Calculated properties

Crystal & Space group & Case & Method & Result \\
\hline
orthorhombic Mn5B6 & Cmmm & (131) face & r2SCAN & work function 4.8 eV \\
6H-Ba4Ta2O9 & P6_3/m & - & r2SCANh, of the electrons alone, at long wavelengths & optical birefringence 0.098; real part of the refractive index 1.871 \\
A15 Ta3Sn & - & (210) face & r2SCAN & work function 4.3 eV \\
cubic Y12Ni6In & Im-3 & (110) face & r2SCAN & surface energy per unit area 1.2 J m-2 \\
rhombohedral TiVO3 & R-3 & - & r2SCAN+U & formation energy -2.9 eV per atom \\
monoclinic LaMoN3 & C2/c & - & r2SCAN & volume 16 A^3/atom \\
orthorhombic SrY2S4 & Pnma & - & G₀W₀@r2SCAN (with r2SCAN's spin-orbit coupling added) & computed minimum direct band gap (G0W0+SOC) 3.33 eV; computed minimum direct gap minus fundamental gap from G0W0 with spin-orbit coupling 0.00 eV \\
Li2CdTiO4 & Pmn21 & (010) surface & r2SCAN & ionization potential (IP) 6.3 eV \\